1. ordered BaAl₀.₅In₀.₅SnH (space group No. 6): r²SCAN enthalpy of mixing ΔH_mix from the P3m1 end members BaInSnH and BaAlSnH 1.471 meV atom⁻¹